compound; system; functional; remark; ¹⁷O quadrupole coupling C_Q (eQV_zz/h) [MHz]; ηQ
melt-quenched amorphous InGaZnO₄ (quench rate 3 K/ps); "O atom (bonded to 2 In, 1 Ga and 1 Zn; 3.63 Å from the defect) at interstitial H (charge -1; as a hydroxyl; nearest metals Ga at 2.4 Å, Zn at 2.6 Å, Ga at 2.6 Å, In at 2.7 Å and In at 2.9 Å)"; r2SCAN meta-GGA; "such values missed their lab check; a learned potential made the glass; metals trap two of the electrons, and in HSE06 such forms are almost never as stable as charge +1; includes a lasting rearrangement of the glass"; -2.73; 0.25